Compound	Symmetry	System	Method	Remark	Activation energy for Mo-vacancy-mediated diffusion at equilibrium under Mo-rich conditions, referenced to the most stable site [eV]	C-rich equilibrium activation enthalpy of diffusion via V_Mo, with its most stable site as the zero of energy [eV]
MoC	P6̄m2	V dissolved, element-rich limits at μi = μi(pure element) or where a vacancy formation energy reaches zero, other compounds neglected	optB86b-vdW on r²SCAN geometries	the same calculation in r2SCAN missed its lab check	8.93	8.48